Computed values

CuCdGaS3 in Cm, -1.5% biaxial strain in the (001) plane by r²SCAN -> lowest optical phonon at the zone centre (negative if imaginary) 55.91 cm⁻¹
hexagonal WCuSe2 in P63mc by PET-OMat-S (machine-learned potential) -> lowest optical phonon at the zone centre (negative if imaginary) 32.20 cm⁻¹
Ti3In2Al in P4/mmm by HSE -> lowest optical phonon at the zone centre (negative if imaginary) 82.79 cm⁻¹
orthorhombic PbZn3SSe3 in Pmm2 by r²SCAN -> lowest optical phonon at the zone centre (negative if imaginary) 22.87 cm⁻¹, mean electronic relative permittivity 6.968, long-wavelength refractive index (mean over directions) 2.640
trigonal SnBi4S7 in P-3m1, uniaxially strained by +2.4% along [11-20] by r2SCAN+rVV10 -> lowest optical phonon at the zone centre (negative if imaginary) 15.10 cm⁻¹
trigonal ordered Mg0.25Cd0.75S0.75Se0.25 in P3m1, under an applied pressure of 3 GPa by PET-MAD-S 1.6 (machine-learned potential) -> lowest optical phonon at the zone centre (negative if imaginary) 28.36 cm⁻¹
tetragonal Au2AlBSe4 in I-4 by r²SCAN -> lowest optical phonon at the zone centre (negative if imaginary) -28.11 cm⁻¹
tetragonal TiNbC in I41md by GGA-PBEsol -> lowest optical phonon at the zone centre (negative if imaginary) 183.0 cm⁻¹, resistivity from phonons at 300 K (in the basal plane) 33.35 μΩ cm, resistivity from phonons at 300 K (along c) 39.69 μΩ cm, electron-phonon coupling constant λ 0.417, electrons' mean free path at 300 K 3.917 nm
tetragonal LiHg2AlSe4 in I-4, under biaxial strain of +1% in the (110) plane by GGA-PBEsol -> lowest optical phonon at the zone centre (negative if imaginary) 28.61 cm⁻¹
cubic Zr2MoAu in Fm-3m, under biaxial strain of +2% in the (001) plane by HSE -> lowest optical phonon at the zone centre (negative if imaginary) 119.1 cm⁻¹
cubic RbPbIrH6 in F-43m by LC-ωPBE -> lowest optical phonon at the zone centre (negative if imaginary) 28.53 cm⁻¹
trigonal Co2Sn3 in P-3m1 by GGA-PBEsol -> lowest optical phonon at the zone centre (negative if imaginary) 105.1 cm⁻¹